First-principles data

r²SCAN predicts that the LaNi₂Si₂ (001) surface (space group I4/mmm) (top layer a half-occupied layer of La, then Si) has a shift of the outer La atoms toward the vacuum, relative to the slab midplane of -0.25 Å.

r²SCAN+rVV10 gives a random alloy of MoS1.872O0.128 (space group R3m) a mean atomic volume of 17.8 Å³/atom.

r²SCAN with HSE06 band edges gives a germanium vacancy (VGe) in Cd₂SnGeP₄ (space group I4̄) a luminescence band width at 300 K for capture of an electron by the defect with charge +2 of 0.39 eV.

r²SCAN with HSE06 band edges gives tin substituting for indium (SnIn) in ZrAuIn (space group F4̄3m) (at the chemical potential limit most favorable to the defect) (remark: Its formation energy is below zero at every Fermi level, so either the crystal takes up this defect in bulk, or a competing phase that would limit it isn't listed) a ΔHf (EF = E_VBM + Eg/2) of -0.45 eV.